Relaxed structures from a DFT study of Os on Al's site at the 1/2⟨110⟩ 60° dislocation in Al (Fm-3m)

They can include metastable forms and reference structures, such as a clean host or a free molecule. Learned potentials proposed many of the starting structures, and made any amorphous part.

The defect in the dipole's cell (Al629Os), relaxed in PBEsol with the first 429 atoms held:
630
Lattice="43.3893 0 -0.7098 1.2841 27.7781 0.7352 0 0 8.5178" pbc="T T T"
Al 25.912 0.876 -0.267
Al 20.826 1.059 -0.305
Al 22.583 3.271 -0.233
Al 24.313 5.518 -0.17
Al 21.109 7.94 -0.125
Al 22.811 10.21 -0.08
Al 24.48 12.485 -0.044
Al 26.127 14.764 -0.018
Al 29.335 19.42 0.063
Al 27.115 21.808 0.186
Al 3.698 10.674 0.251
Al 32.484 21.824 0.323
Al 28.861 24.051 0.342
Al 23.665 24.211 0.286
Al 25.457 26.413 0.371
Al 30.59 26.328 0.469
Al 34.118 24.101 0.629
Al 2.873 1.386 0.794
Al 4.491 3.717 0.83
Al 37.713 21.954 0.808
Al 39.265 24.295 0.781
Al 44.328 24.488 0.819
Al 41.233 19.77 0.943
Al 42.745 22.14 0.854
Al 8.019 1.49 0.991
Al 23.372 0.953 1.127
Al 18.273 1.177 1.109
Al 13.153 1.408 1.09
Al 9.747 3.768 1.118
Al 6.125 5.994 1.135
Al 36.403 19.545 1.119
Al 25.104 3.194 1.203
Al 20.053 3.373 1.179
Al 14.944 3.61 1.175
Al 21.814 5.596 1.242
Al 16.768 5.804 1.251
Al 11.492 6.012 1.274
Al 23.559 7.853 1.292
Al 18.676 8.045 1.302
Al 13.914 8.303 1.338
Al 9.278 8.399 1.398
Al 20.391 10.314 1.353
Al 15.6 10.571 1.396
Al 22.07 12.585 1.393
Al 17.28 12.84 1.433
Al 23.725 14.857 1.426
Al 31.666 19.453 1.421
Al 10.841 10.766 1.463
Al 12.485 13.056 1.479
Al 18.94 15.113 1.468
Al 14.131 15.335 1.505
Al 9.285 15.421 1.545
Al 25.39 17.122 1.455
Al 20.624 17.385 1.509
Al 15.8 17.611 1.541
Al 27.021 19.411 1.516
Al 2.543 26.828 1.519
Al 4.59 8.361 1.597
Al 6.091 10.733 1.584
Al 7.673 13.087 1.55
Al 4.438 15.35 1.617
Al 1.169 17.57 1.647
Al 6.042 17.709 1.586
Al 10.927 17.733 1.557
Al 22.338 19.655 1.564
Al 2.744 19.945 1.594
Al 17.502 19.881 1.586
Al 12.593 20.028 1.586
Al 7.667 20.05 1.58
Al 29.827 21.796 1.633
Al 24.432 21.901 1.617
Al 19.306 22.127 1.638
Al 4.342 22.299 1.57
Al 14.298 22.302 1.631
Al 9.317 22.37 1.6
Al 5.97 24.639 1.578
Al 7.621 26.969 1.622
Al 2.851 12.971 1.67
Al 26.252 24.1 1.717
Al 21.102 24.333 1.704
Al 16.026 24.549 1.694
Al 10.992 24.67 1.651
Al 12.698 26.944 1.728
Al 28.019 26.343 1.823
Al 22.895 26.523 1.777
Al 17.784 26.762 1.766
Al 31.489 24.067 1.857
Al 35.144 21.873 2.079
Al 36.709 24.197 2.152
Al 41.802 24.394 2.223
Al 5.437 1.463 2.298
Al 43.678 19.864 2.326
Al 40.24 22.048 2.268
Al 7.12 3.751 2.441
Al 42.132 17.473 2.403
Al 38.805 19.665 2.425
Al 20.826 1.059 2.534
Al 15.714 1.298 2.523
Al 10.59 1.477 2.476
Al 25.912 0.876 2.572
Al 22.583 3.271 2.606
Al 17.508 3.488 2.596
Al 12.357 3.721 2.583
Al 24.312 5.518 2.669
Al 19.304 5.694 2.663
Al 14.176 5.92 2.684
Al 8.78 6.023 2.666
Al 21.109 7.94 2.714
Al 16.274 8.166 2.736
Al 34.022 19.457 2.706
Al 11.592 8.408 2.785
Al 22.811 10.21 2.76
Al 17.988 10.436 2.791
Al 13.221 10.698 2.846
Al 24.48 12.485 2.796
Al 19.672 12.708 2.832
Al 26.127 14.764 2.822
Al 27.771 17.053 2.838
Al 6.946 8.365 2.88
Al 8.466 10.761 2.934
Al 14.886 12.964 2.875
Al 10.078 13.096 2.929
Al 21.332 14.981 2.868
Al 16.541 15.235 2.907
Al 11.711 15.399 2.942
Al 23.012 17.25 2.905
Al 18.22 17.507 2.947
Al 29.335 19.42 2.902
Al 5.264 13.044 3.023
Al 6.861 15.402 2.995
Al 3.602 17.651 3.031
Al 8.484 17.739 2.988
Al 13.367 17.689 2.969
Al 24.698 19.518 2.963
Al 19.935 19.776 2.998
Al 5.204 20.01 3.003
Al 15.051 19.967 3.008
Al 10.131 20.057 3.002
Al 27.115 21.808 3.026
Al 1.852 22.226 2.984
Al 6.83 22.35 3.002
Al 11.806 22.353 3.037
Al 3.457 24.572 2.968
Al 8.481 24.676 3.034
Al 5.082 26.911 2.983
Al 3.698 10.674 3.091
Al 2.017 15.271 3.087
Al 21.842 22.017 3.05
Al 16.796 22.224 3.058
Al 23.665 24.211 3.125
Al 18.557 24.448 3.121
Al 13.506 24.626 3.097
Al 10.161 26.978 3.105
Al 32.484 21.824 3.162
Al 28.861 24.051 3.181
Al 25.457 26.413 3.21
Al 20.337 26.644 3.191
Al 15.237 26.868 3.173
Al 30.59 26.328 3.308
Al 34.118 24.101 3.468
Al 2.873 1.386 3.633
Al 37.713 21.954 3.647
Al 39.265 24.295 3.62
Al 4.491 3.717 3.669
Al 42.745 22.14 3.694
Al 44.328 24.488 3.658
Al 8.019 1.49 3.83
Al 41.233 19.77 3.782
Al 18.273 1.177 3.948
Al 13.153 1.408 3.929
Al 23.372 0.953 3.966
Al 25.104 3.194 4.042
Al 20.053 3.373 4.018
Al 14.944 3.61 4.014
Al 9.747 3.768 3.958
Al 6.125 5.994 3.974
Al 36.403 19.545 3.958
Al 21.814 5.596 4.082
Al 16.768 5.804 4.09
Al 11.492 6.012 4.114
Al 23.559 7.853 4.131
Al 18.676 8.045 4.142
Al 13.914 8.303 4.177
Al 9.278 8.399 4.238
Al 20.391 10.314 4.192
Al 15.6 10.571 4.235
Al 22.07 12.585 4.233
Al 10.841 10.766 4.302
Al 17.28 12.84 4.272
Al 12.485 13.056 4.318
Al 23.725 14.857 4.265
Al 18.94 15.113 4.308
Al 14.131 15.335 4.344
Al 25.39 17.122 4.294
Al 20.624 17.385 4.349
Al 31.666 19.453 4.26
Al 4.59 8.361 4.436
Al 6.091 10.733 4.423
Al 7.673 13.087 4.389
Al 9.285 15.421 4.384
Al 15.8 17.611 4.38
Al 6.042 17.709 4.425
Al 10.927 17.733 4.397
Al 27.021 19.411 4.355
Al 22.338 19.655 4.403
Al 2.744 19.945 4.433
Al 17.502 19.881 4.426
Al 12.593 20.028 4.425
Al 7.667 20.05 4.419
Al 4.342 22.299 4.409
Al 9.317 22.37 4.44
Al 5.97 24.639 4.417
Al 2.543 26.828 4.358
Al 2.851 12.971 4.509
Al 4.438 15.35 4.456
Al 1.169 17.57 4.487
Al 29.827 21.796 4.472
Al 24.432 21.901 4.456
Al 19.306 22.127 4.477
Al 14.298 22.302 4.47
Al 21.102 24.333 4.543
Al 16.026 24.549 4.533
Al 10.992 24.67 4.49
Al 7.621 26.969 4.461
Al 26.252 24.1 4.556
Al 22.895 26.523 4.617
Al 17.784 26.762 4.605
Al 12.698 26.944 4.567
Al 31.489 24.067 4.696
Al 28.019 26.343 4.662
Al 35.144 21.873 4.918
Al 36.709 24.197 4.991
Al 5.437 1.463 5.137
Al 40.24 22.048 5.107
Al 41.802 24.394 5.062
Al 42.132 17.473 5.243
Al 43.678 19.864 5.165
Al 10.59 1.477 5.316
Al 7.12 3.751 5.281
Al 38.805 19.665 5.265
Al 25.912 0.876 5.411
Al 20.826 1.059 5.374
Al 15.714 1.298 5.362
Al 22.583 3.271 5.445
Al 17.508 3.488 5.436
Al 12.357 3.721 5.422
Al 24.312 5.518 5.508
Al 19.304 5.694 5.502
Al 14.176 5.92 5.523
Al 8.78 6.023 5.506
Al 34.022 19.457 5.545
Al 21.109 7.94 5.553
Al 16.274 8.166 5.576
Al 11.592 8.408 5.624
Al 22.811 10.21 5.599
Al 17.988 10.436 5.63
Al 24.48 12.485 5.635
Al 6.946 8.365 5.72
Al 13.221 10.698 5.685
Al 19.672 12.708 5.671
Al 14.886 12.964 5.714
Al 26.127 14.764 5.661
Al 21.332 14.981 5.707
Al 16.541 15.235 5.746
Al 27.771 17.053 5.677
Al 23.012 17.25 5.744
Al 29.335 19.42 5.742
Al 8.466 10.761 5.773
Al 10.078 13.096 5.768
Al 6.861 15.402 5.835
Al 11.711 15.399 5.781
Al 18.22 17.507 5.787
Al 8.484 17.739 5.827
Al 13.367 17.689 5.809
Al 24.698 19.518 5.802
Al 19.935 19.776 5.837
Al 5.204 20.01 5.842
Al 15.051 19.967 5.847
Al 10.131 20.057 5.841
Al 1.852 22.226 5.823
Al 6.83 22.35 5.841
Al 3.457 24.572 5.807
Al 5.082 26.911 5.823
Al 3.698 10.674 5.93
Al 5.264 13.044 5.863
Al 2.017 15.271 5.926
Al 3.602 17.651 5.871
Al 27.115 21.808 5.865
Al 21.842 22.017 5.889
Al 16.796 22.224 5.897
Al 11.806 22.353 5.877
Al 13.506 24.626 5.936
Al 8.481 24.676 5.873
Al 10.161 26.978 5.945
Al 32.484 21.824 6.002
Al 28.861 24.051 6.02
Al 23.665 24.211 5.965
Al 18.557 24.448 5.96
Al 25.457 26.413 6.049
Al 20.337 26.644 6.031
Al 15.237 26.868 6.012
Al 30.59 26.328 6.147
Al 34.118 24.101 6.307
Al 2.873 1.386 6.472
Al 4.491 3.717 6.508
Al 37.713 21.954 6.486
Al 42.745 22.14 6.533
Al 39.265 24.295 6.459
Al 44.328 24.488 6.497
Al 41.233 19.77 6.622
Al 8.019 1.49 6.669
Al 23.372 0.953 6.806
Al 18.273 1.177 6.787
Al 13.153 1.408 6.769
Al 9.747 3.768 6.797
Al 6.125 5.994 6.814
Al 36.403 19.545 6.797
Al 25.104 3.194 6.882
Al 20.053 3.373 6.858
Al 14.944 3.61 6.853
Al 21.814 5.596 6.921
Al 16.768 5.804 6.929
Al 11.493 6.012 6.953
Al 23.559 7.853 6.971
Al 18.676 8.045 6.981
Al 13.914 8.303 7.016
Al 20.391 10.314 7.032
Al 9.278 8.399 7.077
Al 15.6 10.571 7.074
Al 10.841 10.766 7.142
Al 22.07 12.585 7.072
Al 17.28 12.84 7.112
Al 23.725 14.857 7.105
Al 18.94 15.113 7.147
Al 25.39 17.122 7.134
Al 31.666 19.453 7.1
Al 7.673 13.087 7.228
Al 12.485 13.056 7.157
Al 14.131 15.335 7.183
Al 9.285 15.421 7.223
Al 20.624 17.385 7.188
Al 15.8 17.611 7.219
Al 10.927 17.733 7.236
Al 27.021 19.411 7.194
Al 22.338 19.655 7.243
Al 4.342 22.299 7.248
Al 2.543 26.828 7.197
Al 4.59 8.361 7.275
Al 6.091 10.733 7.262
Al 2.851 12.971 7.348
Al 4.438 15.35 7.295
Al 1.169 17.57 7.326
Al 6.042 17.709 7.265
Al 2.744 19.945 7.273
Al 17.502 19.881 7.265
Al 12.593 20.028 7.264
Al 7.667 20.05 7.258
Al 29.827 21.796 7.312
Al 24.432 21.901 7.295
Al 19.306 22.127 7.316
Al 14.298 22.302 7.31
Al 9.317 22.37 7.279
Al 5.97 24.639 7.256
Al 10.992 24.67 7.33
Al 7.621 26.969 7.301
Al 26.252 24.1 7.396
Al 21.102 24.333 7.382
Al 16.026 24.549 7.372
Al 17.784 26.762 7.445
Al 12.698 26.944 7.406
Al 31.489 24.067 7.536
Al 28.019 26.343 7.502
Al 22.895 26.523 7.456
Al 35.144 21.873 7.758
Al 36.709 24.197 7.831
Al 40.24 22.048 7.947
Al 41.802 24.394 7.901
Al 5.437 1.463 7.977
Al 43.678 19.864 8.005
Al 7.12 3.751 8.12
Al 42.132 17.473 8.082
Al 38.805 19.665 8.104
Al 15.714 1.298 8.202
Al 10.59 1.477 8.155
Al 17.508 3.488 8.275
Al 12.357 3.721 8.262
Al 19.304 5.694 8.341
Al 8.78 6.023 8.345
Al 14.176 5.92 8.362
Al 16.274 8.166 8.415
Al 34.022 19.457 8.385
Al 11.592 8.408 8.464
Al 17.988 10.436 8.47
Al 13.221 10.698 8.524
Al 19.672 12.708 8.511
Al 21.332 14.981 8.546
Al 27.771 17.053 8.516
Al 6.946 8.365 8.559
Al 8.466 10.761 8.613
Al 14.886 12.964 8.553
Al 10.078 13.096 8.607
Al 16.541 15.235 8.586
Al 11.711 15.399 8.621
Al 23.012 17.25 8.583
Al 18.22 17.507 8.626
Al 13.367 17.689 8.648
Al 24.698 19.518 8.641
Al 3.457 24.572 8.647
Al 5.264 13.044 8.702
Al 6.861 15.402 8.674
Al 3.602 17.651 8.71
Al 8.484 17.739 8.667
Al 19.935 19.776 8.677
Al 5.204 20.01 8.681
Al 15.051 19.967 8.687
Al 10.131 20.057 8.68
Al 21.842 22.017 8.728
Al 1.852 22.226 8.663
Al 16.796 22.224 8.737
Al 6.83 22.35 8.681
Al 11.806 22.353 8.716
Al 8.481 24.676 8.713
Al 5.082 26.911 8.662
Al 2.017 15.271 8.766
Al 18.557 24.448 8.8
Al 13.506 24.626 8.776
Al 10.161 26.978 8.784
Al 20.337 26.644 8.87
Al 15.237 26.868 8.852
Al 42.274 10.45 -0.296
Al 39.008 12.645 -0.259
Al 30.992 0.853 -0.165
Al 27.619 3.149 -0.19
Al 35.869 7.873 -0.217
Al 40.748 8.043 -0.196
Al 37.453 10.263 -0.162
Al 34.177 12.449 -0.161
Al 36.067 0.994 -0.065
Al 32.639 3.18 -0.124
Al 37.664 3.345 -0.072
Al 29.299 5.451 -0.145
Al 34.255 5.505 -0.097
Al 39.206 5.702 -0.116
Al 26.025 7.792 -0.126
Al 30.961 7.774 -0.125
Al 27.691 10.083 -0.094
Al 32.608 10.082 -0.14
Al 29.33 12.395 -0.084
Al 30.945 14.726 -0.086
Al 41.148 1.192 -0.001
Al 42.727 3.524 -0.033
Al 2.204 8.271 0.344
Al 0.889 5.865 0.652
Al 35.737 26.432 0.668
Al 40.84 26.636 0.752
Al 42.99 15.171 1.012
Al 39.717 17.364 1.042
Al 41.417 12.75 1.097
Al 38.166 14.942 1.145
Al 28.45 0.842 1.194
Al 43.18 8.15 1.165
Al 39.872 10.34 1.194
Al 36.589 12.548 1.219
Al 34.916 17.134 1.21
Al 33.531 0.911 1.314
Al 30.134 3.15 1.265
Al 35.154 3.241 1.325
Al 26.814 5.469 1.262
Al 31.777 5.473 1.293
Al 36.722 5.628 1.309
Al 41.742 5.768 1.321
Al 28.498 7.764 1.297
Al 33.455 7.798 1.293
Al 38.273 7.965 1.264
Al 25.247 10.131 1.331
Al 30.145 10.081 1.31
Al 35.037 10.127 1.268
Al 31.756 12.4 1.304
Al 33.354 14.757 1.277
Al 38.601 1.101 1.39
Al 40.186 3.439 1.367
Al 26.902 12.42 1.358
Al 28.536 14.722 1.372
Al 30.147 17.055 1.366
Al 1.291 10.566 1.762
Al 33.174 26.357 2.001
Al 1.899 3.619 2.146
Al 38.292 26.536 2.14
Al 0.314 1.29 2.159
Al 3.458 5.946 2.212
Al 43.389 26.734 2.197
Al 43.829 12.869 2.448
Al 40.578 15.059 2.496
Al 37.314 17.246 2.537
Al 27.619 3.149 2.648
Al 40.752 8.042 2.649
Al 37.45 10.261 2.639
Al 42.28 10.449 2.552
Al 39.008 12.646 2.586
Al 35.76 14.84 2.637
Al 30.99 0.854 2.678
Al 32.637 3.178 2.72
Al 29.299 5.451 2.702
Al 34.252 5.502 2.703
Al 39.21 5.704 2.745
Al 26.025 7.792 2.713
Al 30.961 7.773 2.721
Al 27.691 10.083 2.739
Al 32.607 10.084 2.725
Al 34.176 12.45 2.687
Al 30.945 14.727 2.748
Al 32.526 17.079 2.715
Al 36.068 0.997 2.783
Al 41.145 1.191 2.833
Al 37.664 3.347 2.772
Al 42.727 3.525 2.806
Al 35.866 7.866 2.779
Al 29.33 12.397 2.756
Al 2.204 8.272 3.183
Al 0.887 5.867 3.485
Al 35.738 26.432 3.506
Al 40.839 26.635 3.592
Al 41.419 12.746 3.937
Al 42.987 15.166 3.854
Al 39.716 17.358 3.884
Al 28.456 0.847 4.035
Al 43.186 8.154 4.007
Al 39.829 10.319 4.037
Al 38.163 14.942 3.984
Al 30.135 3.156 4.105
Al 26.808 5.465 4.104
Al 31.828 5.493 4.141
Al 28.491 7.761 4.14
Al 38.256 7.945 4.141
Al 30.128 10.083 4.148
Al 35.029 10.098 4.148
Al 31.749 12.417 4.142
Al 36.587 12.497 4.066
Al 33.354 14.766 4.118
Al 34.916 17.14 4.052
Al 33.542 0.915 4.156
Al 38.596 1.096 4.231
Al 35.159 3.292 4.17
Al 40.197 3.422 4.201
Al 36.738 5.653 4.187
Al 41.757 5.77 4.158
Al 33.483 7.816 4.173
Al 25.246 10.131 4.17
Al 26.903 12.417 4.198
Al 28.537 14.723 4.211
Al 30.148 17.056 4.205
Al 1.296 10.57 4.605
Al 33.18 26.362 4.84
Al 0.309 1.288 4.998
Al 1.895 3.623 4.984
Al 38.291 26.533 4.98
Al 43.388 26.735 5.036
Al 3.461 5.944 5.051
Al 43.83 12.865 5.288
Al 40.574 15.05 5.335
Al 42.257 10.441 5.387
Al 39.003 12.636 5.419
Al 37.311 17.245 5.379
Al 30.999 0.861 5.515
Al 27.619 3.154 5.487
Al 29.324 5.46 5.539
Os 35.88 7.862 5.535
Al 40.727 8.038 5.485
Al 37.396 10.17 5.499
Al 34.179 12.423 5.522
Al 35.76 14.817 5.471
Al 36.067 1.02 5.618
Al 32.65 3.193 5.558
Al 37.661 3.371 5.608
Al 42.734 3.521 5.645
Al 34.33 5.592 5.561
Al 39.291 5.654 5.576
Al 26.02 7.793 5.553
Al 30.991 7.781 5.558
Al 27.692 10.083 5.583
Al 32.538 10.133 5.554
Al 29.324 12.4 5.595
Al 30.945 14.726 5.589
Al 32.522 17.085 5.556
Al 41.144 1.192 5.675
Al 2.208 8.27 6.023
Al 0.885 5.869 6.326
Al 35.742 26.435 6.344
Al 40.842 26.632 6.431
Al 42.987 15.166 6.692
Al 39.715 17.359 6.722
Al 43.182 8.154 6.841
Al 41.417 12.744 6.775
Al 38.162 14.941 6.822
Al 28.455 0.847 6.872
Al 30.135 3.156 6.942
Al 26.808 5.465 6.938
Al 36.734 5.654 6.947
Al 33.483 7.816 6.93
Al 38.252 7.947 6.903
Al 35.032 10.096 6.903
Al 39.826 10.322 6.866
Al 36.589 12.496 6.89
Al 34.917 17.14 6.887
Al 33.54 0.915 6.991
Al 35.16 3.291 6.998
Al 40.194 3.426 7.049
Al 31.83 5.494 6.967
Al 41.756 5.769 7.002
Al 28.492 7.761 6.974
Al 25.246 10.131 7.01
Al 30.128 10.082 6.992
Al 26.903 12.418 7.037
Al 31.748 12.416 6.985
Al 33.355 14.766 6.953
Al 30.147 17.056 7.046
Al 38.6 1.095 7.066
Al 28.537 14.722 7.05
Al 1.294 10.57 7.439
Al 33.177 26.362 7.678
Al 0.31 1.289 7.837
Al 1.895 3.624 7.823
Al 38.291 26.532 7.815
Al 3.463 5.944 7.891
Al 43.387 26.733 7.876
Al 43.829 12.868 8.128
Al 40.577 15.056 8.173
Al 37.314 17.246 8.217
Al 35.762 14.84 8.305
Al 32.525 17.079 8.394

The defect in the perfect supercell (Al242Os), relaxed in PBEsol with the first 39 atoms held:
243
Lattice="22.1298 0 1.4196 12.2943 20.8642 1.4196 0 0 8.5178" pbc="T T T"
Al 7.377 6.955 1.42
Al 9.016 9.273 1.42
Al 8.196 4.637 2.839
Al 9.836 6.955 2.839
Al 6.557 9.273 2.839
Al 11.475 9.273 2.839
Al 26.228 9.273 2.839
Al 18.032 11.591 2.839
Al 22.949 11.591 2.839
Al 19.671 13.91 2.839
Al 21.31 16.228 2.839
Al 7.377 6.955 4.259
Al 9.016 9.273 4.259
Al 20.491 11.591 4.259
Al 22.13 13.91 4.259
Al 8.196 4.637 5.679
Al 9.836 6.955 5.679
Al 6.557 9.273 5.679
Al 11.475 9.273 5.679
Al 26.228 9.273 5.679
Al 18.032 11.591 5.679
Al 22.949 11.591 5.679
Al 19.671 13.91 5.679
Al 21.31 16.228 5.679
Al 7.377 6.955 7.098
Al 9.016 9.273 7.098
Al 20.491 11.591 7.098
Al 22.13 13.91 7.098
Al 8.196 4.637 8.518
Al 9.836 6.955 8.518
Al 6.557 9.273 8.518
Al 11.475 9.273 8.518
Al 26.228 9.273 8.518
Al 18.032 11.591 8.518
Al 22.949 11.591 8.518
Al 19.671 13.91 8.518
Al 21.31 16.228 8.518
Al 20.491 11.591 9.937
Al 22.13 13.91 9.937
Al 2.438 0.004 1.416
Al 7.371 0.003 1.421
Al 18.881 2.246 1.385
Al 4.09 2.323 1.415
Al 9.014 2.317 1.42
Al 13.934 2.315 1.421
Al 5.734 4.638 1.421
Al 10.657 4.63 1.418
Al 15.574 4.634 1.422
Al 17.221 6.945 1.417
Al 12.299 6.952 1.419
Al 13.934 9.274 1.42
Al 10.646 11.596 1.419
Al 15.572 11.592 1.421
Al 12.284 13.921 1.418
Al 13.931 16.231 1.423
Al 4.899 0.006 2.839
Al 9.841 0 2.84
Al 19.673 0.002 2.764
Al 1.641 2.327 2.84
Al 6.549 2.321 2.839
Al 11.482 2.312 2.842
Al 16.439 2.287 2.828
Al 3.273 4.636 2.841
Al 13.12 4.632 2.839
Al 18.038 4.613 2.838
Al 22.954 4.638 2.837
Al 14.759 6.948 2.842
Al 19.678 6.946 2.835
Al 4.916 6.956 2.839
Al 24.588 6.953 2.838
Al 16.397 9.269 2.84
Al 21.317 9.269 2.84
Al 8.191 11.595 2.842
Al 13.109 11.597 2.841
Al 27.867 11.595 2.837
Al 9.831 13.92 2.835
Al 14.746 13.917 2.842
Al 24.596 13.912 2.838
Al 29.51 13.917 2.837
Al 16.386 16.234 2.838
Al 26.235 16.237 2.838
Al 11.467 16.25 2.838
Al 31.145 16.277 2.835
Al 22.952 18.544 2.838
Al 13.068 18.578 2.83
Al 18.024 18.552 2.84
Al 27.913 18.563 2.834
Al 32.755 18.62 2.803
Al 24.601 20.857 2.835
Al 29.585 20.86 2.799
Al 21.327 2.337 2.86
Al 2.436 0.005 4.263
Al 7.37 0.001 4.259
Al 22.075 0.021 4.26
Al 4.088 2.322 4.265
Al 9.014 2.319 4.26
Al 13.957 2.318 4.259
Al 18.889 2.274 4.26
Al 5.734 4.64 4.258
Al 10.658 4.634 4.262
Al 15.582 4.617 4.258
Al 20.493 4.638 4.259
Al 17.223 6.936 4.259
Al 12.294 6.951 4.26
Al 22.13 6.95 4.26
Al 13.936 9.27 4.259
Al 18.855 9.265 4.258
Al 23.777 9.273 4.257
Al 10.652 11.599 4.26
Al 15.571 11.595 4.259
Al 25.407 11.59 4.258
Al 12.284 13.928 4.259
Al 17.213 13.913 4.258
Al 27.047 13.911 4.256
Al 13.925 16.247 4.26
Al 18.849 16.23 4.256
Al 23.773 16.225 4.261
Al 28.684 16.227 4.254
Al 15.549 18.547 4.259
Al 20.492 18.546 4.258
Al 25.419 18.542 4.253
Al 30.308 18.527 4.278
Al 27.07 20.859 4.255
Al 4.905 0.007 5.683
Al 9.841 -0.002 5.678
Al 1.594 2.301 5.684
Al 6.554 2.321 5.68
Al 11.482 2.312 5.678
Al 16.438 2.286 5.687
Al 21.328 2.337 5.659
Al 3.272 4.628 5.681
Al 13.121 4.63 5.679
Al 18.04 4.614 5.679
Al 22.953 4.637 5.684
Al 14.76 6.947 5.675
Al 19.675 6.944 5.683
Al 4.91 6.952 5.679
Al 24.589 6.953 5.682
Al 16.397 9.268 5.677
Al 21.316 9.269 5.676
Al 8.19 11.595 5.678
Al 13.11 11.595 5.678
Al 27.859 11.591 5.68
Al 9.829 13.918 5.683
Al 14.748 13.916 5.675
Al 24.591 13.909 5.678
Al 29.506 13.914 5.678
Al 16.387 16.232 5.678
Al 26.233 16.228 5.678
Al 31.144 16.226 5.679
Al 11.469 16.251 5.68
Al 22.957 18.544 5.679
Al 27.865 18.538 5.678
Al 13.067 18.577 5.689
Al 18.024 18.553 5.676
Al 32.748 18.59 5.677
Al 29.562 20.844 5.677
Al 24.607 20.859 5.679
Al 19.669 -0.001 5.753
Al 7.376 0.001 7.098
Al 22.051 0.004 7.139
Al 18.881 2.244 7.133
Al 4.068 2.309 7.098
Al 9.018 2.317 7.099
Al 13.936 2.314 7.096
Al 5.735 4.633 7.1
Al 10.656 4.629 7.098
Al 15.576 4.633 7.095
Al 20.491 4.587 7.103
Al 17.223 6.943 7.1
Al 22.127 6.947 7.1
Al 12.298 6.952 7.099
Al 13.935 9.272 7.097
Al 18.861 9.268 7.099
Al 23.77 9.269 7.1
Al 10.648 11.594 7.101
Al 15.573 11.591 7.098
Al 25.407 11.593 7.099
Al 12.285 13.919 7.101
Al 17.208 13.912 7.099
Al 27.049 13.912 7.1
Al 13.933 16.23 7.095
Al 18.85 16.235 7.1
Al 23.773 16.227 7.097
Al 28.683 16.226 7.101
Al 15.572 18.549 7.097
Al 20.492 18.548 7.098
Al 25.416 18.542 7.103
Al 30.309 18.527 7.077
Al 27.069 20.86 7.101
Al 4.905 0.006 8.516
Al 9.836 -0.001 8.519
Al 14.801 0.002 8.516
Os 19.671 0 8.518
Al 21.264 2.247 8.52
Al 1.595 2.299 8.514
Al 6.555 2.321 8.516
Al 11.482 2.312 8.518
Al 16.36 2.333 8.518
Al 3.272 4.627 8.518
Al 13.113 4.635 8.516
Al 18.04 4.589 8.518
Al 22.945 4.624 8.519
Al 14.763 6.947 8.517
Al 19.678 6.922 8.517
Al 24.583 6.947 8.52
Al 4.91 6.952 8.519
Al 16.395 9.27 8.517
Al 21.311 9.268 8.519
Al 8.196 11.596 8.517
Al 13.112 11.594 8.519
Al 27.868 11.597 8.518
Al 9.829 13.942 8.519
Al 14.744 13.917 8.518
Al 24.596 13.913 8.517
Al 29.509 13.919 8.519
Al 16.394 16.229 8.52
Al 26.235 16.238 8.518
Al 11.466 16.276 8.518
Al 31.145 16.276 8.52
Al 13.146 18.531 8.517
Al 22.951 18.544 8.52
Al 18.024 18.553 8.517
Al 27.911 18.566 8.521
Al 14.706 20.862 8.519
Al 24.601 20.859 8.52
Al 32.756 18.619 8.552
Al 29.581 20.859 8.557
Al 22.055 0.005 9.898
Al 20.491 4.588 9.935
Al 22.127 6.945 9.937
Al 18.859 9.27 9.935
Al 23.769 9.268 9.937
Al 25.41 11.593 9.935
Al 17.209 13.913 9.937
Al 27.054 13.918 9.936
Al 18.85 16.236 9.938
Al 23.771 16.232 9.936
Al 28.692 16.24 9.937
Al 15.571 18.55 9.939
Al 20.488 18.548 9.937
Al 25.438 18.555 9.938
Al 30.372 18.617 9.935
